Calculated properties

Compound & Space group & Case & Theory & Remark & Result & lab value \\
\hline
Al$_4$TiO$_8$ & C2/m & Ge-for-Al substitution (Ge$_{Al}$) (4-fold site), site fraction 1/12 & DFT-HSE06 & doubtful: a hybrid seldom loses a moment, so this one has probably kept a false state from its start & calculated maximum bandgap in the neighbourhood of the Fermi energy 3.986 eV; calculated E$_{LUMO}$ − E$_{HOMO}$ 0.000 eV; net μ$_{spin}$ per cell 0.000 Bohr magnetons; largest atomic spin magnetic moment 0.000 Bohr magnetons & - \\
Sc$_6$MoO$_{12}$ & R$\bar{3}$ & - & DFT-HSE06 & - & calculated maximum bandgap in the neighbourhood of the Fermi energy 3.962 eV; calculated E$_{LUMO}$ − E$_{HOMO}$ 3.962 eV & - \\
B4P2AsSb & Pmm2 & neutral B-on-P antisite, 32-atom cell & GFN1-xTB (tight binding) & - & calculated maximum bandgap in the neighbourhood of the Fermi energy 0.954 eV; calculated E$_{LUMO}$ − E$_{HOMO}$ 0.000 eV & - \\
In5AlP5As & Cm & - & optB88-vdW & - & calculated maximum bandgap in the neighbourhood of the Fermi energy 0.745 eV; calculated E$_{LUMO}$ − E$_{HOMO}$ 0.745 eV & - \\
3R-copper indium oxide & - & - & r2SCAN0 & - & calculated maximum bandgap in the neighbourhood of the Fermi energy 2.674 eV; calculated E$_{LUMO}$ − E$_{HOMO}$ 2.674 eV & - \\
BaCaZnTe3 & Cmcm & neutral Te vacancy (6-fold site), 36-atom cell & DFT-r2SCAN & - & calculated maximum bandgap in the neighbourhood of the Fermi energy 1.675 eV; calculated E$_{LUMO}$ − E$_{HOMO}$ 1.675 eV & - \\
K$_2$CaSn$_2$S$_4$ & C2/m & - & SCAN0 & - & calculated maximum bandgap in the neighbourhood of the Fermi energy 2.393 eV; calculated E$_{LUMO}$ − E$_{HOMO}$ 2.393 eV & - \\
barium metatitanate & Pm & Ge-for-O substitution (Ge$_{O}$) (next to 1 Ti), site fraction 1/18 & r2SCANh & - & calculated maximum bandgap in the neighbourhood of the Fermi energy 1.582 eV; calculated E$_{LUMO}$ − E$_{HOMO}$ 1.230 eV & BaTiO3 (perovskite): band gap = 3.2 eV (approximate, undoped) \\
ferroelectric LiNbO3 & R3c & Sc substituting for Li, 1 in 8 & DFT-HSE06 & - & calculated maximum bandgap in the neighbourhood of the Fermi energy 4.412 eV; calculated E$_{LUMO}$ − E$_{HOMO}$ 0.000 eV & undoped LiNbO3 (R3c): band gap = 4.0 eV (approximate value) \\
Ga$_2$AlBN$_4$ & P$\bar{4}$2m & In-for-B substitution (In$_{B}$), site fraction 1/4 & TASK & - & calculated maximum bandgap in the neighbourhood of the Fermi energy 3.460 eV; calculated E$_{LUMO}$ − E$_{HOMO}$ 3.460 eV & - \\
In$_2$AlN$_3$ & Cm & - & DFT (LDA) & - & calculated maximum bandgap in the neighbourhood of the Fermi energy 0.590 eV; calculated E$_{LUMO}$ − E$_{HOMO}$ 0.590 eV & - \\
Ti$_4$Pt$_3$NiGe$_4$ & Amm2 & - & DD-r2SCANH & - & calculated maximum bandgap in the neighbourhood of the Fermi energy 1.082 eV; calculated E$_{LUMO}$ − E$_{HOMO}$ 1.082 eV & - \\